Within GGA-PBEsol, CoNiGa2 (P4/mmm) is found to have a minimum optical phonon frequency ω_min at the Γ point (imaginary modes negative) of 99.67 cm⁻¹.
Within r2SCAN meta-GGA, LaRhGe3 (I4mm) (fixed LaCoGe3 cell) is found to have a minimum optical phonon frequency ω_min at the Γ point (imaginary modes negative) of 113.1 cm⁻¹.